When monoclinic In₅CsS₈ in No. 12 is calculated with HSE06, the calculated widest gap near the Fermi level is 2.363 eV and the calculated gap between filled and empty levels is 2.363 eV.

When rhombohedral Y₂CS in No. 166 is calculated with HSE06, the calculated widest gap near the Fermi level is 0.442 eV and the calculated gap between filled and empty levels is 0.442 eV.